Calculated properties

At the r2SCAN level, Ge substituting for Sn (site 1 of 2) in Pd12CuSn3 in P4/mmm (1 in 6) shows an a of 3.930 Å, a c of 16.07 Å, a ⟨d⟩ from the doped site to its 12 NNs of 2.801 Å and a relative change in mean atomic volume of -0.360 %. At the MS0 level, Cu substituting for Ti in Ruddlesden-Popper Sr2TiO4 in I4/mmm (1 in 5) shows a net magnetic moment of the simulation cell (spin only) of 1 μ_B and a maximum local spin moment of 0.391 μ_B. At the EAM (force field) level, Ni3Co2Pt in Pm, no. 6 shows an isotropic shear modulus μ (Hill approximation) of 66.04 GPa, a VRH Young's modulus of 177.4 GPa, a frequency of the highest optical mode at Γ in the computed cell of 302.7 cm^-1, a NiPt–NiCo mixing energy (P2/m endmembers as reference) of -30.04 meV per atom, a VRH Poisson's ratio of 0.343 and an aggregate compressional wave velocity VP of 4.822 km/s. At the revPBE0 level, YSc2In3N6 in P4/mmm, no. 123 shows a calculated width of the largest electronic gap close to EF of 2.132 eV and a calculated energy of the lowest unoccupied state relative to the highest occupied state of 2.132 eV. According to EAM (force field), ordered Zr0.2Ti0.8Fe in P4/mmm, no. 123 has a softest optical mode frequency at q = 0 (negative if unstable) of 77.06 cm^-1. At the HSE06 level, a Ba2CdB2O6(100) slab in C2/m, no. 12 (4.2 Å film) shows a calculated band gap Eg of 3.46 eV. At the r2SCAN level, ordered Cs0.4Na0.6Br in C2/m, no. 12 shows a conduction-band effective mass of 0.37 m_e. According to r2SCAN, neutral Ba on the La site (Ba_La) in BaLa2Mn2O7 in I4/mmm, no. 139 (24-atom cell) has an electronic density of states near the Fermi level (within about 0.4 eV) of 0.090 states/eV per atom, a spin polarization near the Fermi level of 99.99 %, a net magnetic moment of the simulation cell (spin only) of 15 μ_B and a maximum local spin moment of 3.476 μ_B.